DFT results

LaIr2SiGe (space group I212121, #24) was studied in PET-MAD-S 1.6 (machine-learned potential), where its Voigt–Reuss–Hill shear modulus equals 53.08 GPa, its Hill-averaged Young's modulus equals 140.8 GPa, its highest phonon frequency at q = 0 for the cell used in the calculation equals 331.9 cm-1, its enthalpy of mixing ΔH_mix from the P4/nmm end members LaIr2Ge2 and LaIr2Si2 equals -0.360 meV per atom, its Poisson's ratio from the Hill-averaged bulk and shear moduli equals 0.326 and its isotropic aggregate VP equals 4.238 km/s.
Experimentally, InP (sphalerite, F-43m) has a band gap of 1.35 eV (at Γ). InP (space group P42/mnm, #136) was studied in HSE12s, where its calculated lowest direct band-gap energy E_dir equals 1.557 eV.
A (100) slab of LaHf2Ir2 (space group I4/mmm, #139) (t_film = 6.7 Å) was studied in vdW-DF, where its D(E) averaged from about 0.2 eV below to about 0.2 eV above EF equals 1.124 states/eV per atom.
Within hybrid DFT (HSE06), Cu2ZnGeTe4 (space group I-42m) (remark: doubtful) is found to have a calculated largest Eg near the Fermi energy of 0.356 eV and a calculated HOMO-LUMO gap of 0.356 eV.